LaCoBN (P4/nmm) by PBEsol => cell volume per atom 12.5 Å³ per atom